Calculated properties

According to N12, hafnium tungsten vanadium nitride (HfW4VN6) (P3m1) (in the HfTi4VN6 lattice) has a mean density of states in a window of roughly ±0.4 eV centred on E_F of 0.539 states/eV per atom.
According to r2SCAN+rVV10, Mn2PtPd intermetallic (P4/mmm) (remark: not the ground state) has a net magnetic moment μ of 2.3 Bohr magnetons per atom.
At the optB88-vdW level, yttrium platinum gallium silicide (Y3PtGa3Si2) (P-62m) shows a formation energy per atom of -0.8 eV per atom.
At the DFT (r2SCAN) level, MgCd2CoO4 (R3m) (remark: not the ground state) shows a net magnetic moment μ of 0.4 Bohr magnetons per atom.
At the hybrid DFT (HSE06) level, RbCdClBr2 (P2_1/m) ((001) plane strained biaxially by +1.5%) shows a theoretical direct band gap of 4.291 eV.
According to PET-OMAD-S (machine-learned potential), indium scandium gold silicide (InScAu2Si2) (P-6m2) has a formation energy per atom of -0.5 eV per atom.
At the HSEsol level, titanium(IV) carbide (TiC) (I4/mmm) shows a theoretical band gap of 0.0 eV.
At the DFT (r2SCAN) level, TaMoCo6 intermetallic (P-6m2) shows a formation energy per atom of 0.0 eV per atom.